First-principles data

AuSbSn in P4/nmm by r2SCAN => mean density of states in a window of roughly ±0.2 eV centred on E$_{F}$ 0.439 states/eV per atom, direction-averaged Drude plasma frequency 6.969 eV, ab-plane unscreened plasma frequency 7.739 eV, Drude plasma frequency for light polarized along c 5.091 eV, mean ρ$_{0}$ × λ over crystal directions 11.47 10⁻¹⁶ Ω m², in-plane ρλ product 9.809 10⁻¹⁶ Ω m²
La2CoSn in R3m, -1.6% biaxial strain in the (11-20) plane by r2SCAN (remark: without LO-TO splitting) => ω$_{max}$(Γ) 185 1/cm
InB3Sb4 in Cm by MACE-MPA-0 (machine-learned potential) => G$_{VRH}$ 30.62 GPa, Hill-averaged Young's modulus 81.77 GPa, Poisson's ratio (Hill) 0.335, H$_{V}$ (empirical estimate) 4.623 GPa, polycrystalline P-wave velocity 4.535 km s⁻¹, aggregate shear-wave velocity V$_{S}$ 2.257 km s⁻¹
trigonal GaIn$_{2}$As$_{2}$Sb in P3m1 by PBEsol (remark: without LO-TO splitting) => ω$_{max}$(Γ) 215 1/cm
hexagonal ZrAuAl in P6$_{3}$/mmc, uniaxial strain ∥ [11$\bar{2}$0]: -1.5% by HSE06 => atomic volume 18 Å³ per atom
orthorhombic Co$_{2}$CuAl$_{3}$ in Cmmm by r2SCAN => calculated density 6.162 g/cm3, mean nearest-neighbour (NN) spacing 2.455 angstrom, lattice parameter a 4.076 angstrom, b lattice parameter 12.26 angstrom, c-axis lattice parameter 2.829 angstrom, average distance from the Co site to its 14 nearest neighbors 2.642 angstrom
orthorhombic FeNiSi$_{8}$ in Cmmm by r2SCAN => elastic Debye temperature θ$_{D}$ 656.2 K
orthorhombic BaCa$_{3}$Se$_{4}$ in Cmmm, using the BaCa$_{3}$S$_{4}$ cell parameters by PBEsol (remark: without LO-TO splitting) => ω$_{max}$(Γ) 264 1/cm